rhombohedral InO₆Sc₃ (#146), neutral oxygen vacancy (V_O), O-rich by r2SCAN → formation energy E_f 5.1 eV
rock salt silver fluoride (#225) by r2SCAN → volumetric mass density 7.07 g/cm3, formation energy ΔE_cp relative to the most competing phases 20 meV/atom, cohesive energy E_c 3.01 eV atom⁻¹; vs experiment: density 7.076 g/cm³ (293 K), cohesive energy 135.5 kcal/mol (NaCl type)
tetragonal STa₉ (#123) by r2SCAN+D4 → volumetric mass density 15.84 g/cm3, formation energy ΔE_cp relative to the most competing phases 175 meV/atom, density of states at the Fermi energy 0.94 per eV per atom
trigonal GeO₃Sc (#162) by HSE06 → calculated direct gap E_g^dir 5.16 eV, calculated E_gap with SO coupling 4.32 eV
tetragonal gallium(III) telluride (#82), (0 0 1) face by r2SCAN+rVV10 (remark: may be polar) → surface energy γ 0.3 J/m²
tetragonal As₂BeSi (#115) by HSE06 → calculated bandgap 1.3 eV
orthorhombic AgHg₂Zr₃ (#65) by r2SCAN → formation energy per atom -0.2 eV atom⁻¹
MoCd7As16 (I222) by r2SCAN+rVV10 → largest local moment 2.52 μ_B, net magnetization 0.00 T, energy of the lowest non-ferromagnetic order relative to the ferromagnetic state -2 meV per magnetic atom
monoclinic MgO₆Y₂Zr (#14) by HSE06, of the electrons alone, at long wavelengths → refractive index anisotropy (Δn) 0.052, optical refractive index 1.966
orthorhombic AlCLi (#62) by r2SCAN → bulk modulus B 124 GPa
tetragonal NaPd₄Si₄ (#97) by r2SCAN → bulk modulus B 119 GPa
tetragonal iron chromite by r2SCAN+U → modulus of rigidity (G) 71 GPa, Young's modulus E 190 GPa; vs experiment: FeCr2O4 (chromite, spinel, Fd-3m): shear modulus 104.9 GPa (single crystal, 298 K)
hexagonal lithium arsenide (#194) by r2SCAN → calculated bandgap 1.1 eV
monoclinic AlN₃SiSr (#9) by r2SCAN+rVV10 → mean atomic volume 12 Å³/atom
orthorhombic BeF₄Hg (#40) by r2SCAN → bulk modulus B 58 GPa
CaBr2 (Pa-3), (221) surface by r2SCAN+rVV10 → surface energy γ 0.4 J/m²